Relaxed structures from a DFT study of the aqueous cleavage of the Si-Ge bond of SiH3-GeH3 (a cluster model of SiGe) by HF2⁻ with NH4⁺; 3 further explicit waters, its parts already together

They can include metastable forms and fragments. Learned potentials proposed many of the starting structures.

The reactants' complex (2 F, 1 Ge, 17 H, 1 N, 3 O and 1 Si atoms, singlet), relaxed in B3LYP-D4 in a continuum of water:
25
pbc="F F F"
Si -1.618 -0.735 1.488
Ge -1.339 -2.61 0.034
F -1.282 2.712 -1.224
F 0.888 2.672 -0.439
N 1.321 0.118 -1.381
O 1.507 1.697 1.971
O -1.348 0.241 -2.43
O 2.154 -0.849 1.163
H -0.848 -0.935 2.743
H -1.153 0.512 0.836
H -3.055 -0.582 1.838
H 0.114 -2.731 -0.463
H -1.711 -3.918 0.764
H -2.259 -2.477 -1.199
H 1.272 2.116 1.107
H 2.025 -0.059 -2.103
H -0.29 2.715 -0.846
H 1.325 1.125 -1.109
H 0.372 -0.094 -1.751
H 1.935 0.029 1.565
H 2.253 2.214 2.308
H -1.467 1.114 -1.997
H -2.042 -0.325 -2.059
H 1.538 -0.442 -0.53
H 1.706 -1.507 1.715

The products' complex (2 F, 1 Ge, 17 H, 1 N, 3 O and 1 Si atoms, singlet), relaxed in B3LYP-D4 in a continuum of water:
25
pbc="F F F"
Si -0.396 -1.651 1.677
Ge -2.593 0.449 -1.457
F 0.495 -2.939 0.789
F -1.287 -0.365 2.561
N 1.501 0.407 -1.618
O 1.587 1.97 0.705
O -0.926 2.161 1.776
O 2.321 -2.211 -1.013
H -0.198 -0.729 0.533
H 0.613 -1.703 2.766
H -1.595 -2.524 1.734
H -3.179 -0.147 -0.167
H -1.831 1.746 -1.129
H -1.621 -0.558 -2.098
H 1.684 -2.519 -0.325
H 0.538 0.348 -1.966
H -1.103 1.239 2.077
H 1.841 -0.559 -1.387
H 2.093 0.816 -2.348
H -3.73 0.764 -2.446
H 1.525 1.015 -0.762
H 1.916 2.87 0.567
H -1.527 2.292 1.026
H 3.191 -2.253 -0.587
H 0.681 2.08 1.094

An intermediate (2 F, 1 Ge, 17 H, 1 N, 3 O and 1 Si atoms, singlet), relaxed in B3LYP-D4 in a continuum of water:
25
pbc="F F F"
Si -1.295 0.05 -1.712
Ge -0.252 2.316 -2.179
F -2.029 -1.595 -1.307
F 0.932 -3.08 0.969
N 2.361 -0.811 0.335
O 0.856 1.386 1.323
O -1.317 -2.378 1.089
O -1.243 -0.059 2.414
H 0.046 -0.512 -1.405
H -1.841 -0.062 -3.089
H -2.127 0.65 -0.635
H 0.917 2.415 -3.224
H 0.438 2.978 -0.92
H -1.181 3.497 -2.637
H 0.655 1.985 0.578
H 2.432 -0.728 -0.685
H -1.622 -2.14 0.172
H 1.85 -1.69 0.574
H 3.304 -0.837 0.736
H -2.065 0.439 2.285
H 1.314 1.939 1.976
H -1.321 -1.515 1.598
H -0.114 -2.765 1.02
H 1.84 0.015 0.709
H -0.538 0.504 2.016

An intermediate (2 F, 1 Ge, 17 H, 1 N, 3 O and 1 Si atoms, singlet), relaxed in B3LYP-D4 in a continuum of water:
25
pbc="F F F"
Si 2.332 1.427 -0.499
Ge 0.358 -0.298 2.732
F 3.529 2.164 0.38
F -2.654 -2.091 -0.057
N 0.138 -2.154 -0.478
O 0.475 0.299 -1.817
O -2.426 0.08 0.905
O -1.77 1.741 -1.196
H 2.545 -0.001 -0.211
H 1.104 2.016 0.059
H 2.653 1.837 -1.879
H 0.488 -0.796 4.247
H 1.19 -1.539 2.133
H 1.631 0.668 2.793
H -2.574 -1.129 0.368
H 0.289 -1.285 -1.042
H 0.548 -2.016 0.461
H -0.882 -2.315 -0.377
H 0.58 -2.957 -0.936
H 0.643 0.282 -2.772
H -0.348 0.831 -1.697
H -1.612 0.045 1.496
H -2.201 0.716 0.181
H -2.48 1.823 -1.854
H -1.555 2.654 -0.942
